Simulation summary

| crystal | case | method | remark | result |
|---|---|---|---|---|
| reaction Ru(CH3NC(CH3)NCH2)(Me-amd)* → Ru(Me-amd)* + CH3NC(CH3)NCH2* on Al-terminated RuAl(100) | Me-amd: N,N'-dimethylacetamidinate | harmonic transition-state theory on optB88-vdW//rev-vdW-DF2 | the same calculation in rev-vdW-DF2 missed its lab check on barriers; the barrier may be far too high, as the path may not begin at the reactant's lowest pose | decadic logarithm of the forward rate coefficient in s⁻¹ at 200 °C 0.1; decadic logarithm of the forward rate coefficient in s⁻¹ at 300 °C 2.5; decadic logarithm of the forward rate coefficient in s⁻¹ at 400 °C 4.2; log10 of the backward rate constant in site⁻¹ s⁻¹ at 300 °C and unit coverages 4.7 |
| CHNC* fragmentation step giving CH* + CN* on an Ni(111) slab | - | harmonic transition-state theory on r²SCAN+rVV10//rev-vdW-DF2 | the same calculation in rev-vdW-DF2 missed its lab check on barriers | decadic logarithm of the forward rate coefficient in s⁻¹ at 200 °C 9.3; decadic logarithm of the forward rate coefficient in s⁻¹ at 300 °C 10.1; decadic logarithm of the forward rate coefficient in s⁻¹ at 400 °C 10.6; log10 of the backward rate constant in site⁻¹ s⁻¹ at 300 °C and unit coverages 1.8 |
| Al(CH3)2* dissociation into Al(CH3)* and CH3* on the Al/Ni-terminated NiAl(110) surface | - | harmonic transition-state theory on RPBE//rev-vdW-DF2 | - | decadic logarithm of the forward rate coefficient in s⁻¹ at 200 °C 5.7; decadic logarithm of the forward rate coefficient in s⁻¹ at 300 °C 6.7; decadic logarithm of the forward rate coefficient in s⁻¹ at 400 °C 7.4; log10 of the backward rate constant in site⁻¹ s⁻¹ at 300 °C and unit coverages 11.0 |
| surface reaction Ni(CO)4_ads → Ni(CO)3_ads + CO_ads on NiSi2(111), Si termination | - | harmonic transition-state theory on optB88-vdW//rev-vdW-DF2 | the same calculation in rev-vdW-DF2 missed its lab check on barriers | decadic logarithm of the forward rate coefficient in s⁻¹ at 200 °C 6.7; decadic logarithm of the forward rate coefficient in s⁻¹ at 300 °C 7.5; decadic logarithm of the forward rate coefficient in s⁻¹ at 400 °C 8.1; log10 of the backward rate constant in site⁻¹ s⁻¹ at 300 °C and unit coverages 6.4; base-10 logarithm of the reactive sticking coefficient at 300 °C -4.6 |
| cyclo[CH(O)CHCH2CH2CHCH]* → cyclo[CH(O)CHCH2CHCHCH]* + H* on Ir(211) | - | harmonic transition-state theory on rev-vdW-DF2 | this method missed its lab check on barriers | decadic logarithm of the forward rate coefficient in s⁻¹ at 200 °C 11.6; decadic logarithm of the forward rate coefficient in s⁻¹ at 300 °C 11.8; decadic logarithm of the forward rate coefficient in s⁻¹ at 400 °C 12.0; log10 of the backward rate constant in site⁻¹ s⁻¹ at 300 °C and unit coverages 4.2 |
| the reaction CHCHCHCHCH* + O* → CHCHCHCCH* + OH* on Cu(111) | - | harmonic transition-state theory on rev-vdW-DF2 | this method missed its lab check on barriers | log10 k_fwd (s⁻¹ per site, unit coverages) at 200 °C 1.8; log10 k_fwd (s⁻¹ per site, unit coverages) at 300 °C 3.8; log10 k_fwd (s⁻¹ per site, unit coverages) at 400 °C 5.3; log10 of the backward rate constant in site⁻¹ s⁻¹ at 300 °C and unit coverages 1.5 |
| reaction Ti(N(CH3)2)2(NH2)Cl* → Ti(N(CH3)2)2Cl* + NH2* on N/Ti-terminated TiN(100) | - | harmonic transition-state theory on RPBE//rev-vdW-DF2 | - | decadic logarithm of the forward rate coefficient in s⁻¹ at 200 °C -1.3; decadic logarithm of the forward rate coefficient in s⁻¹ at 300 °C 1.4; decadic logarithm of the forward rate coefficient in s⁻¹ at 400 °C 3.3; log10 of the backward rate constant in site⁻¹ s⁻¹ at 300 °C and unit coverages 8.2 |
| Langmuir–Hinshelwood reaction between Mo(NH)I3* and H* giving Mo(NH)I2* and HI* on Mo/N-terminated beta-Mo2N(001) | - | harmonic transition-state theory on RPBE//rev-vdW-DF2 | the program warned about an electronic state; close to its periodic image, so may depend on the cell's size; only an estimate, as no saddle converged | log10 k_fwd (s⁻¹ per site, unit coverages) at 200 °C -12.8; log10 k_fwd (s⁻¹ per site, unit coverages) at 300 °C -8.2; log10 k_fwd (s⁻¹ per site, unit coverages) at 400 °C -5.1; log10 of the backward rate constant in site⁻¹ s⁻¹ at 300 °C and unit coverages 5.7 |
| the reaction SiBrCH3* → SiCH3* + Br* on Si-terminated C49-TiSi2(021) (axes a < c < b) | - | harmonic transition-state theory on RPBE//rev-vdW-DF2 | the saddle is mainly another motion than the bond's breaking | decadic logarithm of the forward rate coefficient in s⁻¹ at 200 °C 7.5; decadic logarithm of the forward rate coefficient in s⁻¹ at 300 °C 8.4; decadic logarithm of the forward rate coefficient in s⁻¹ at 400 °C 9.0; log10 of the backward rate constant in site⁻¹ s⁻¹ at 300 °C and unit coverages 3.4 |
| the reaction cyclo[C(CCH2)CHCH(O)CHCHCH]* + O* → cyclo[C(CCH)CHCH(O)CHCHCH]* + OH* on Mo(111) | - | harmonic transition-state theory on r²SCAN+rVV10//rev-vdW-DF2 | the same calculation in rev-vdW-DF2 missed its lab check on barriers | log10 k_fwd (s⁻¹ per site, unit coverages) at 200 °C 4.8; log10 k_fwd (s⁻¹ per site, unit coverages) at 300 °C 6.3; log10 k_fwd (s⁻¹ per site, unit coverages) at 400 °C 7.3; log10 of the backward rate constant in site⁻¹ s⁻¹ at 300 °C and unit coverages 7.2 |
| Al(N(CH3)2)(CH3)(ad) dissociation to Al(CH3)(ad) + N(CH3)2(ad) over Al3Ti(110) (Al termination) | - | harmonic transition-state theory on RPBE//rev-vdW-DF2 | - | decadic logarithm of the forward rate coefficient in s⁻¹ at 200 °C 5.8; decadic logarithm of the forward rate coefficient in s⁻¹ at 300 °C 7.1; decadic logarithm of the forward rate coefficient in s⁻¹ at 400 °C 8.1; log10 of the backward rate constant in site⁻¹ s⁻¹ at 300 °C and unit coverages 8.0 |
| surface reaction Ta(CH2)(CH3)2Cl2_ads → Ta(CH3)2Cl2_ads + CH2_ads on TaSi2(10-12), Si termination | - | harmonic transition-state theory on RPBE//rev-vdW-DF2 | the barrier may be far too high, as the path may not begin at the reactant's lowest pose | decadic logarithm of the forward rate coefficient in s⁻¹ at 200 °C -1.0; decadic logarithm of the forward rate coefficient in s⁻¹ at 300 °C 1.4; decadic logarithm of the forward rate coefficient in s⁻¹ at 400 °C 3.0 |
| the reaction cyclo[C(CHC)CHCHCHCH]* → CHCHCHC(CH)CHC* on Ru(0001) precovered with 2.0 CN per nm² | 1.02 nm² cell | harmonic transition-state theory on RPBE//rev-vdW-DF2 | - | decadic logarithm of the forward rate coefficient in s⁻¹ at 200 °C 1.9; decadic logarithm of the forward rate coefficient in s⁻¹ at 300 °C 3.8; decadic logarithm of the forward rate coefficient in s⁻¹ at 400 °C 5.2; log10(k_−1/s⁻¹), reverse step, T = 300 °C 8.5 |
| the reaction BHF* → BF* + H* on Rh(211) | - | harmonic transition-state theory on rev-vdW-DF2 | this method missed its lab check on barriers; the saddle is mainly another motion than the bond's breaking | decadic logarithm of the forward rate coefficient in s⁻¹ at 200 °C 12.5; decadic logarithm of the forward rate coefficient in s⁻¹ at 300 °C 12.5; decadic logarithm of the forward rate coefficient in s⁻¹ at 400 °C 12.6; log10 of the backward rate constant in site⁻¹ s⁻¹ at 300 °C and unit coverages -0.3 |
| CH3Cl* dissociation to CH3* + Cl* on the IrAl(110) surface exposing both Al and Ir | - | harmonic transition-state theory on rev-vdW-DF2 | this method missed its lab check on barriers | decadic logarithm of the forward rate coefficient in s⁻¹ at 200 °C 4.7; decadic logarithm of the forward rate coefficient in s⁻¹ at 300 °C 6.3; decadic logarithm of the forward rate coefficient in s⁻¹ at 400 °C 7.5; log10 of the backward rate constant in site⁻¹ s⁻¹ at 300 °C and unit coverages -3.3; base-10 logarithm of the reactive sticking coefficient at 300 °C -5.5 |
| the reaction CH* → C* + H* on Si-terminated hexagonal MoSi2(10-11) | - | harmonic transition-state theory on r²SCAN+rVV10//rev-vdW-DF2 | the same calculation in rev-vdW-DF2 missed its lab check on barriers | decadic logarithm of the forward rate coefficient in s⁻¹ at 200 °C -3.5; decadic logarithm of the forward rate coefficient in s⁻¹ at 300 °C -0.6; decadic logarithm of the forward rate coefficient in s⁻¹ at 400 °C 1.5; log10 of the backward rate constant in site⁻¹ s⁻¹ at 300 °C and unit coverages -0.2 |
| CH3* + SiH2* formation from SiH2CH3* on the (210) plane of TiSi with a terminating Si layer (unit cell edges b < c < a) | - | harmonic transition-state theory on r²SCAN+rVV10//rev-vdW-DF2 | the same calculation in rev-vdW-DF2 missed its lab check on barriers | decadic logarithm of the forward rate coefficient in s⁻¹ at 200 °C -1.8; decadic logarithm of the forward rate coefficient in s⁻¹ at 300 °C 0.7; decadic logarithm of the forward rate coefficient in s⁻¹ at 400 °C 2.6; log10 of the backward rate constant in site⁻¹ s⁻¹ at 300 °C and unit coverages 6.9 |
| CH2C(O)CHC(CH2)O(ads) → CH2C(O)CHC(CH)O(ads) + H(ads) on the Pt(111) surface | - | harmonic transition-state theory on optB88-vdW//rev-vdW-DF2 | the same calculation in rev-vdW-DF2 missed its lab check on barriers | decadic logarithm of the forward rate coefficient in s⁻¹ at 200 °C 4.9; decadic logarithm of the forward rate coefficient in s⁻¹ at 300 °C 6.4; decadic logarithm of the forward rate coefficient in s⁻¹ at 400 °C 7.5; log10 of the backward rate constant in site⁻¹ s⁻¹ at 300 °C and unit coverages 6.6 |
| BBr* dissociation to B* and Br* on the W(110) surface | - | harmonic transition-state theory on rev-vdW-DF2 | this method missed its lab check on barriers | decadic logarithm of the forward rate coefficient in s⁻¹ at 200 °C 10.1; decadic logarithm of the forward rate coefficient in s⁻¹ at 300 °C 10.4; decadic logarithm of the forward rate coefficient in s⁻¹ at 400 °C 10.7; log10 of the backward rate constant in site⁻¹ s⁻¹ at 300 °C and unit coverages 4.3 |
| reaction Ti(N(CH3)2)2(CH3)Cl* → Ti(N(CH3)2)2Cl* + CH3* on Al-terminated γ-TiAl(110) | - | harmonic transition-state theory on RPBE//rev-vdW-DF2 | - | decadic logarithm of the forward rate coefficient in s⁻¹ at 200 °C 9.2; decadic logarithm of the forward rate coefficient in s⁻¹ at 300 °C 10.0; decadic logarithm of the forward rate coefficient in s⁻¹ at 400 °C 10.5; log10 of the backward rate constant in site⁻¹ s⁻¹ at 300 °C and unit coverages 3.4 |
| CH3CH2CHC* dissociation to CH3CHCHC* + H* on the CoSi(100) surface exposing both Co and Si | - | harmonic transition-state theory on rev-vdW-DF2 | this method missed its lab check on barriers | decadic logarithm of the forward rate coefficient in s⁻¹ at 200 °C 8.1; decadic logarithm of the forward rate coefficient in s⁻¹ at 300 °C 8.9; decadic logarithm of the forward rate coefficient in s⁻¹ at 400 °C 9.4; log10 of the backward rate constant in site⁻¹ s⁻¹ at 300 °C and unit coverages 9.2 |
| elementary step CH3CH2CO* + O* → CH3CHCO* + OH* on Co(0001) | - | harmonic transition-state theory on optB88-vdW//rev-vdW-DF2 | the same calculation in rev-vdW-DF2 missed its lab check on barriers | log10 k_fwd (s⁻¹ per site, unit coverages) at 200 °C 1.2; log10 k_fwd (s⁻¹ per site, unit coverages) at 300 °C 3.2; log10 k_fwd (s⁻¹ per site, unit coverages) at 400 °C 4.7; log10 of the backward rate constant in site⁻¹ s⁻¹ at 300 °C and unit coverages 6.3 |
| fragmentation of the adsorbed aluminum amidinate Al(Me-amd)(CH3) into Al(Me-amd)* + CH3* on Al3Sc(111) terminated by a layer of aluminum and scandium atoms | Me-amd: N,N'-dimethylacetamidinate | harmonic transition-state theory on RPBE//rev-vdW-DF2 | - | decadic logarithm of the forward rate coefficient in s⁻¹ at 200 °C 3.4; decadic logarithm of the forward rate coefficient in s⁻¹ at 300 °C 5.0; decadic logarithm of the forward rate coefficient in s⁻¹ at 400 °C 6.2; log10 of the backward rate constant in site⁻¹ s⁻¹ at 300 °C and unit coverages 9.6 |
| surface reaction SiH2I* → SiHI* + H* on the Si-terminated MnP-type RhSi(011) surface (axes b < a < c) | - | harmonic transition-state theory on r²SCAN+rVV10//rev-vdW-DF2 | the same calculation in rev-vdW-DF2 missed its lab check on barriers | decadic logarithm of the forward rate coefficient in s⁻¹ at 200 °C 9.1; decadic logarithm of the forward rate coefficient in s⁻¹ at 300 °C 9.9; decadic logarithm of the forward rate coefficient in s⁻¹ at 400 °C 10.4; log10 of the backward rate constant in site⁻¹ s⁻¹ at 300 °C and unit coverages 9.1 |
| the reaction AlCl3* + RhCl3* → AlCl4* + RhCl2* on Al/Rh-terminated RhAl(110) | - | harmonic transition-state theory on r²SCAN+rVV10//rev-vdW-DF2 | the same calculation in rev-vdW-DF2 missed its lab check on barriers; close to its periodic image, so may depend on the cell's size; an earlier saddle may be higher; further bonds break past the saddle | log10 k_fwd (s⁻¹ per site, unit coverages) at 200 °C 9.8; log10 k_fwd (s⁻¹ per site, unit coverages) at 300 °C 10.2; log10 k_fwd (s⁻¹ per site, unit coverages) at 400 °C 10.4; log10 of the backward rate constant in site⁻¹ s⁻¹ at 300 °C and unit coverages 6.6 |